Computed values

Task: estimate the r2SCAN result for TaNbCo$_{4}$Al$_{6}$ (I4/mmm, tetragonal) (keeping the TaNbRh$_{4}$Al$_{6}$ lattice).
Answer: density of states N(E) averaged over approximately E$_{F}$ ± 0.4 eV 0.477 states/eV per atom, spin polarization near the Fermi level 5.79 % and largest atomic spin magnetic moment 0.803 μ_B

Q: What does PBEsol give for SbGaPAs (R3m, rhombohedral)?
A: The density of states N(E) averaged over approximately E$_{F}$ ± 0.2 eV is 0.186 states/eV per atom.